formula & space group & case & theory & remark & result \\
\hline
cubic FeMn2As & F-43m & +1% uniaxial strain along [111] & PBEsol & - & density of states within about 0.2 eV of the Fermi energy 0.780 states/eV per atom; mean Fermi speed 1.665 10⁵ m/s; spin polarisation in the vicinity of the Fermi level 96.84 %; maximum site-projected spin moment 2.634 μ_B; strain energy per atom 1.054 meV/atom; stress along the uniaxial loading direction (positive for tension) 3.061 GPa \\
monoclinic NbTi2SiGe5 & C2 & at 4 GPa & HSE06 & - & density of states within about 0.2 eV of the Fermi energy 0.249 states/eV per atom \\
orthorhombic Pb2Sn5Si3 & Imm2 & on the lattice of Sn5Ge2Si3 & optB88-vdW & - & density of states within about 0.2 eV of the Fermi energy 0.175 states/eV per atom \\
LuV2 & P6/mmm & - & HISS & - & density of states within about 0.2 eV of the Fermi energy 0.515 states/eV per atom; mean Fermi speed 4.689 10⁵ m/s \\
tetragonal CuFr2Cl5 & P4/mmm & - & PBEsol & doubtful: the average over energy may be far from the value at the Fermi level itself, and can even change the other way & density of states within about 0.2 eV of the Fermi energy 0.509 states/eV per atom \\
rhombohedral GaAu2CoSc4 & R-3m & - & LDA & - & density of states within about 0.2 eV of the Fermi energy 0.682 states/eV per atom \\
Y2Ni3AlGe4 & P-4m2 & - & HSE06 & doubtful & density of states within about 0.2 eV of the Fermi energy 0.246 states/eV per atom \\
tetragonal Sn2Co & I4/mcm & +3% uniaxial strain along [100], other dimensions held & r2SCAN & - & density of states within about 0.2 eV of the Fermi energy 0.459 states/eV per atom; strain energy per atom 10.68 meV/atom; stress along the uniaxial loading direction (positive for tension) 6.201 GPa \\